First-principles data

r²SCAN with HSE06 band edges predicts that a gallium antisite on the yttrium site in monoclinic Y<sub>4</sub>Ga<sub>2</sub>O<sub>9</sub> (space group P2<sub>1</sub>/c) (site 4e at 0.27 0.1 0.8) (remark: further charges may be stable) has an emission width at 300 K (electron capture at charge +1) of 0.71 eV. r²SCAN+rVV10 with HSE06 band edges gives the sulfur vacancy in hexagonal W<sub>3</sub>MoS<sub>8</sub> (space group P-6m2) (site 2h at 1/3 2/3 0.44, in the growth that favours it most) a formation energy with Fermi level at valence band top (charge 0) of 1.77 eV and a formation energy with Fermi level at valence band top (charge -1) of 2.67 eV. r2SCAN gives the (10-11) surface of hexagonal zirconium thallium carbide (space group P6<sub>3</sub>/mmc) (terminated by Tl over Zr and C) a work function of 3.72 eV. r²SCAN+rVV10 predicts that rhombohedral Ca(OTf)2 (space group R-3) has a nearest neighbours (C–F) of 1.33 Å, a nearest neighbours (S–O) of 1.45 Å and a nearest neighbours (Ca–O) of 2.32 Å. r²SCAN+rVV10 with HSE06 band edges predicts that F on Se's site in Cd4TeSe3 (space group P-43m) (in the growth that favours it most) has a formation energy with Fermi level in mid gap of 0.77 eV. r2SCAN predicts that the (110) surface of orthorhombic Cu<sub>2</sub>MoO<sub>4</sub> (space group Fddd) (terminated by O over Cu<sub>2</sub>MoO<sub>2</sub>) has a filled surface states above valence top of 0.13 eV and a tensile surface stress averaged over directions of -0.1 N/m. r2SCAN predicts that the (001) surface of orthorhombic NbCrP (space group Pnma) (terminated by Cr over P) has a tensile surface stress averaged over directions of 1.9 N/m. r2SCAN gives the neutral titanium vacancy in monoclinic SrTiGeO<sub>5</sub> (space group P2<sub>1</sub>/c) (Ti-rich) a change of net moment of 0.0 μB.